First-principles data

Sr2Pd2In [C2/c] / DFT (r2SCAN) / high-energy cut-off of the phonon spectrum: 20 meV
SmPtAs [P63/mmc] / DFT (r2SCAN) / high-energy cut-off of the phonon spectrum: 30 meV
In4AsP3 [P-43m], electrons / PBEsol on HSE06 bands / high-energy cut-off of the phonon spectrum: 41 meV
Ti4NbC4 [I4/m] / DFT (r2SCAN) / high-energy cut-off of the phonon spectrum: 87 meV
TiBe [Pm-3m] / DFT (r2SCAN) / high-energy cut-off of the phonon spectrum: 68 meV
Li2AgSn2 [I41/amd] / DFT (r2SCAN) / high-energy cut-off of the phonon spectrum: 40 meV
Ta2Se [P4/nmm] / PBEsol with spin–orbit coupling / high-energy cut-off of the phonon spectrum: 27 meV
Ca2Pd2Ag [Immm] / DFT (r2SCAN) / high-energy cut-off of the phonon spectrum: 28 meV
Y2PdPt3Al2 [P3m1] / PBEsol with spin–orbit coupling / high-energy cut-off of the phonon spectrum: 39 meV
Ti2InN [P63/mmc] / DFT (r2SCAN) / high-energy cut-off of the phonon spectrum: 72 meV
Sc2CoAl4Si2 [I4/mmm] / DFT (r2SCAN) / high-energy cut-off of the phonon spectrum: 53 meV
CoSn-type NiIn / DFT (r2SCAN) / high-energy cut-off of the phonon spectrum: 32 meV
HfB12 [Fm-3m] / DFT (r2SCAN) / high-energy cut-off of the phonon spectrum: 140 meV
LiNbO3-type ZnSnO3 [R3c], mobile electrons / PBEsol on HSE06 bands / high-energy cut-off of the phonon spectrum: 87 meV
Ni2GeSi [Pmn21] / DFT (r2SCAN) / high-energy cut-off of the phonon spectrum: 49 meV
gamma-InSe [R3m], holes / PBEsol on HSE06 bands with spin–orbit coupling / high-energy cut-off of the phonon spectrum: 28 meV
Sc3Zr5N8 [R-3m] / DFT (r2SCAN) / high-energy cut-off of the phonon spectrum: 69 meV
Hf2TlC MAX phase / PBEsol with spin–orbit coupling / high-energy cut-off of the phonon spectrum: 78 meV
SrPdSi [P213] / DFT (r2SCAN) / high-energy cut-off of the phonon spectrum: 44 meV
Ni2Si [Pnma] / DFT (r2SCAN) / high-energy cut-off of the phonon spectrum: 52 meV
YbAuBi [P63mc] / DFT (r2SCAN) / high-energy cut-off of the phonon spectrum: 15 meV
Mg2PtAg [Fm-3m] / PBEsol with spin–orbit coupling / high-energy cut-off of the phonon spectrum: 37 meV
CoNiSi4 [R-3m] / DFT (r2SCAN) / high-energy cut-off of the phonon spectrum: 54 meV
ferroelectric LiTaO3 [R3c], holes / PBEsol on HSE06 bands with spin–orbit coupling / high-energy cut-off of the phonon spectrum: 111 meV
monoclinic WP2 / PBEsol with spin–orbit coupling / high-energy cut-off of the phonon spectrum: 61 meV
Au4Al [P213] / DFT (r2SCAN) / high-energy cut-off of the phonon spectrum: 33 meV
TiOsP [P-62m] / PBEsol with spin–orbit coupling / high-energy cut-off of the phonon spectrum: 56 meV
TiP-type ZrP / DFT (r2SCAN) / high-energy cut-off of the phonon spectrum: 49 meV
CaSb2 [P21/m] / DFT (r2SCAN) / high-energy cut-off of the phonon spectrum: 25 meV
SrCaGa2Si2 [P63/mmc] / DFT (r2SCAN) / high-energy cut-off of the phonon spectrum: 44 meV
CaPd2As2 [I4/mmm] / DFT (r2SCAN) / high-energy cut-off of the phonon spectrum: 31 meV
orthorhombic CuTe / PBEsol with spin–orbit coupling / high-energy cut-off of the phonon spectrum: 27 meV